DFT results

NiPd2Ag2 in P2/m, #10
functional: DFT (LDA)
remark: doubtful: it includes the strain energy of another functional's geometry
ΔH_mix relative to Pd4Ni (R-3m) and Ag4Ni (R-3m): -12.94 meV atom⁻¹